Calculated properties

| Compound | Space group | System | Theory | Remark | Defect formation energy [eV] |
|---|---|---|---|---|---|
| Al<sub>3</sub>YO<sub>6</sub> | R3 | neutral H<sub>i</sub> defect, 40-atom supercell, referenced to the pure elements | revTPSS | doubtful: it includes the strain energy of another functional's geometry | 3.69 |
| GeSi<sub>3</sub>O<sub>8</sub> | Cmmm | neutral V<sub>O</sub> defect (site 2 of 3), 24-atom supercell, referenced to the pure elements | LDA | doubtful: it includes the strain energy of another functional's geometry | 7.05 |
| Cd4SSeTe2 | Pm | neutral Te-on-S antisite, 32-atom cell, from the pure elements | WC | doubtful: it includes the strain energy of another functional's geometry | 0.56 |
| 2H-WS2 | P63/mmc | neutral W vacancy, 24-atom cell, W-rich | MACE-MPA-0 (machine-learned potential) | doubtful: it includes the strain energy of another functional's geometry | 4.62 |
| Ga<sub>6</sub>AsSb<sub>5</sub> | Pm | neutral V<sub>Ga</sub> defect (site 2 of 6), 24-atom supercell, referenced to the pure elements | GGA-PBEsol | - | 2.02 |
| Al<sub>2</sub>InSc<sub>2</sub>N<sub>5</sub> | R-3m | neutral V<sub>In</sub> defect, 40-atom supercell, referenced to the pure elements | PET-OMat-S (machine-learned potential) | - | 3.32 |
| GaInP<sub>2</sub> | Pmn2<sub>1</sub> | neutral Ga<sub>P</sub> defect (next to 3 Ga and 1 In), 32-atom supercell at -2.25% equibiaxial strain parallel to (001), pure elements as reservoirs | GGA-PBE | - | 2.29 |
| 1T-SnSSe | - | neutral Sn<sub>Se</sub> defect, 27-atom supercell, referenced to the pure elements | SevenNet-l3i5+D3(BJ) (machine-learned potential) | - | 0.79 |
| Zr2Fe | I4/mcm | neutral Fe vacancy, 24-atom cell, Fe-rich | GGA-PBEsol | - | 1.75 |
| Al<sub>5</sub>GaTi<sub>6</sub> | C2/m | neutral Ga<sub>Al</sub> defect (site 1 of 3), 36-atom supercell, referenced to the pure elements | GGA-PBEsol | - | -0.23 |
| Zn<sub>2</sub>MgO<sub>3</sub> | R3 | neutral V<sub>Mg</sub> defect (site 1 of 2), 24-atom supercell, referenced to the pure elements | MACE-MPA-0+D3(BJ) (machine-learned potential) | - | 7.74 |
| Zn<sub>2</sub>MgS<sub>3</sub> | R3m | neutral V<sub>S</sub> defect (next to 4 Zn), 24-atom supercell, referenced to the pure elements | GGA-PBEsol | - | 3.76 |